Eu₆STe₅ (C2/m) by hybrid DFT (HSE06) => net magnetization 3.50 μ_B/atom
Cu3Au-type Pt₃Cr by r2SCAN+SOC => net magnetization 0.76 μ_B/atom; vs observed: saturation moment per atom 0.545 μB (Cu3Au type, 0 K, ordered state)
Ni₈Pd (I4/mmm) by EAM (force field) => GH 75.66 GPa, E_Hill 198.3 GPa, C11 295.6 GPa, C12 81.03 GPa, C13 145.7 GPa, C33 232.7 GPa
ZrSiC2 (P3m1), at 2.5 GPa by DFT (r2SCAN) => theoretical Eg 1.10 eV